{"formula": "InGaZnO4", "sg": "P2/m", "case": "Al on Zn's site next to a vacancy of O, with its cations ordered, on the O site with 3 In + 1 Zn neighbours at a mean 2.12 Å, net spin 1 μB at charge +2 and 0 μB at charge +1, in a metastable form at charge +1", "xc": "r²SCAN", "remark": "one charge is never the lowest (negative U); the pair isn't bound at some charges; this method missed its lab check", "transition level ε(2+/+) measured from the VBM [eV]": 1.50, "transition level ε(2+/+) measured down from the CBM [eV]": 0.29}
{"formula": "adsorbate-free Ru(0001)", "case": "O atom (in O3Ru; bonded to Ru, and to Ru of the surface) of the adsorbed product of the step RuO4 → RuO3* + O*, coverage 0.99 per nm²", "xc": "RPBE ΔSCF on r2SCAN+rVV10 geometries", "remark": "its lab check passed, but had no case like this; the product may have lower forms", "Fermi-referenced O 1s XPS binding energy calibrated to a single measured peak [eV]": 529.50}
{"formula": "isolated Ru adatom on 2 ML of pseudomorphic Nb on Ta(110)", "xc": "r2SCAN+rVV10", "remark": "the added element's arrangement is assumed", "shortest distance to an Nb atom at the transition state of the lowest-barrier hop [Å]": 2.34, "adatom height at the transition state of the easiest hop, relative to the clean surface's outermost atom [Å]": 1.74, "q_Bader(TS), lowest-barrier hop [e]": -0.88, "magnitude of the Hirshfeld atomic spin population N↑ − N↓ of the adatom at the easiest hop's saddle point [μ_B]": 0.00}
{"formula": "bare RuAl(110)", "case": "C atom (in CH3; bonded to 3 H, and to 2 Ru of the surface) of reacted GaMe3 (split into CH3Ga (on Ru), CH3 (on Ru) and CH3 (on Al and Ru)), coverage 1.00 per nm²", "xc": "PBEsol ΔSCF on r2SCAN+rVV10 geometries", "remark": "its lab check passed, but had no case like this; other products may be lower", "Fermi-referenced C 1s XPS binding energy calibrated to a single measured peak [eV]": 284.02}
{"formula": "junction of (0001)-oriented hcp ruthenium with (110)-oriented bcc molybdenum", "case": "listed from the bottom up, matched at 15:14 surface cells, strained by up to 1.4%, each crystal's close-packed rows turned from the last one's by 11°", "xc": "r²SCAN", "remark": "an idealized interface", "interplanar spacing across the interface between the lower Ru and upper Mo crystals [Å]": 2.27, "shortest Ru-Mo nearest-neighbor distance across the Mo-on-Ru interface [Å]": 2.44}
{"formula": "amorphous-phase SiO2, θ(F) = 4.1 nm⁻²", "case": "ligand transfer F* + AlCl(CH3)2 → Cl* + AlF(CH3)2, which hands Cl to a top Si atom (originally bonded to 3 O and 1 F), 1.45 nm² cell", "xc": "ωB97M-V//r2SCAN+rVV10", "remark": "not checked against measurements; one patch of a glass that a learned potential made", "E_ads before reaction (negative = bound) [eV]": -0.82, "overall reaction energy, separated reactants to separated products [eV]": 0.33}
{"formula": "aqueous cleavage of the Ti-N bond of Ti(NH2)3-NHTi(NH2)3 (a cluster model of a nitrogen-rich nitride of Ti) by HF2⁻", "case": "3 further explicit waters, etchant at 1 mol/L, a path on which the metal first binds the new group", "xc": "r2SCAN-D4/SMD//B3LYP-D4", "remark": "this method missed its lab check; the metal has fewer neighbors than in many solids, so may react far more easily than its film; the metal may hold too few waters; ωB97M-V's barriers on metals are below measured ones; forms with a further bridge, which can be much lower, were left out", "activation free energy at 25 °C (largest rise from the reactants or any earlier minimum, on or off the pathway) [kJ/mol]": 43.6, "per-bond log10 TST rate (rate in s⁻¹) for 1 M etchant at T = 25 °C": 5.2}
{"formula": "pair of neutral Rh and Sb atoms in vacuum", "case": "lowest electronic state found, head-on collision, by centre-of-mass energy", "xc": "scalar-relativistic CCSD(T)", "remark": "not checked against measurements", "classical turning point at 1 eV [Å]": 1.890, "classical turning point at 3 eV [Å]": 1.820, "classical turning point at 10 eV [Å]": 1.671, "classical turning point at 30 eV [Å]": 1.477, "classical turning point at 100 eV [Å]": 1.220}